crystal & symmetry & system & theory & remark & result & observed \\
\hline
orthorhombic PdRuLa2 & Amm2, no. 38 & - & PET-OMat-S (machine-learned potential) & - & lowest q = 0 optical phonon frequency ν_opt (minus sign if imaginary) 73.89 cm⁻¹ & - \\
monoclinic vanadium pentasulfide & P2_1/m, no. 11 & +0.5% biaxial strain in the (001) plane & LDA & - & cell volume per atom 18.8 Å3/atom & - \\
ScRhAgAu & Pmmm & - & PET-MAD-S 1.6 (machine-learned potential) & without LO-TO splitting & ω_max(Γ) 223 cm⁻¹ & - \\
trigonal VNbN2 & P3m1, no. 156 & on the lattice of NbAlN2 & PBEsol & - & mean nearest-neighbor separation 1.896 Å; average of the 4 shortest interatomic distances from the V site 1.907 Å & - \\
trigonal GaMoN2 & P3m1, no. 156 & - & PET-MAD-S 1.6 (machine-learned potential) & - & cell volume per atom 11.6 Å3/atom & - \\
KGaSiS4 & I-4 & - & LDA & - & C13 18.20 GPa; C33 38.33 GPa; C44 12.87 GPa; ν (Hill average) 0.264; longitudinal sound speed in the polycrystalline material 4.327 km s⁻¹; transverse sound velocity vt of the polycrystalline aggregate 2.452 km s⁻¹ & - \\
tetragonal HgAu2GeTe4 & I-42m, no. 121 & +1% uniaxial strain along [100], other dimensions held & AM05 & - & calculated energy band gap 0.00 eV & - \\
cubic WHfK2O6 & Fm-3m, no. 225 & - & PBEsol & doubtful & average electron effective mass 0.45 mₑ & - \\
rhombohedral RhKSSe & R3m, no. 160 & - & LDA & - & cell volume per atom 20.4 Å3/atom & - \\
Ga2Al2P3Sb & P3m1 & - & SevenNet-0 (machine-learned potential) & - & cell volume per atom 22.6 Å3/atom & - \\
BaZn2GeAs & I4mm & - & PBEsol & - & ρ × λ parallel to the c axis 13.67 10⁻¹⁶ Ω m² & - \\
hexagonal Zr4B2TeSe & P-6m2, no. 187 & - & r2SCAN & - & resistivity ρ at 300 K 40.3 uOhm cm & - \\
triclinic YCdRbBr5Cl & P1, no. 1 & +1% uniaxial strain along [001] & r2SCAN+D3(BJ) & - & average electronic part of the relative permittivity 2.856; polarization-averaged long-wavelength refractive index 1.690 & - \\
tetragonal GaInZnTe4 & I-4, no. 82 & - & PET-OMAD-S (machine-learned potential) & - & C44 22.07 GPa; highest Γ-point phonon frequency of the simulation cell 207.2 cm⁻¹; ΔE_mix vs. I-4 ZnIn2Te4 and I-4 ZnGa2Te4 0.115 meV atom⁻¹; ν (Hill average) 0.270; longitudinal sound speed in the polycrystalline material 3.249 km s⁻¹; transverse sound velocity vt of the polycrystalline aggregate 1.824 km s⁻¹ & - \\
trigonal In2GeSTe2 & P3m1, no. 156 & - & HSE06 & - & heat of formation -0.24 eV per atom & - \\
rhombohedral cadmium thioaluminate & R-3m, no. 166 & - & DD-r2SCANH & - & calculated energy band gap 3.14 eV & CdAl2S4 (tetragonal, I-4): band gap = 4.2 eV (approximate) \\